Computed values

The reaction O-H* + (O)2SiH(NMe2)* → (O)3SiH* + HNMe2 (later ligand exchange; following O-H* + SiH(NMe2)3 → O-SiH(NMe2)2* + HNMe2 and then O-H* + O-SiH(NMe2)2* → (O)2SiH(NMe2)* + HNMe2; the grafted Si is bonded to two O of the surface) on hydroxylated α-Al<sub>2</sub>O<sub>3</sub>(0001) with 15.3 bridging OH per nm² (1.37 nm² cell) was studied in HSE06-D3(BJ)//r2SCAN+rVV10, where its slab LUMO energy relative to vacuum after the reaction step (any gaseous product removed) equals -0.64 eV.
The etch step (*Si)GeH2Cl + H2O(g) → *SiH + GeH2Cl(OH)(g) (H2O breaking the last Ge-Si back bond) on slab of Si(111) whose top-layer atoms are each capped with one H (1.15 nm² cell) was studied in HSE06-D3(BJ)//r2SCAN+rVV10 (remark: its k-points omit Γ, so the gap may be too wide), where its lowest unoccupied energy level of the slab relative to vacuum after the reaction step and removal of any gaseous product equals -3.42 eV.